DFT results

Compound & System & Method & Remark & Harmonic frequency [cm⁻¹] \\
\hline
hydroxylated α-Al2O3(0001), with 15.3 bridging OH per nm² & gain peak (mostly the O-C stretch of CH3 bonded to O; the lower in wavenumber of 2 such) in the infrared difference spectrum (after less before, reacting groups only, field normal to the surface, 20 cm-1 line width) of the step O-H* + Hf(OMe)4 → O-Hf(OMe)3* + MeOH, 1.4 nm² cell & r2SCAN+rVV10 & such values missed their lab check in r2SCAN+rVV10; the product may have lower forms & 1122 \\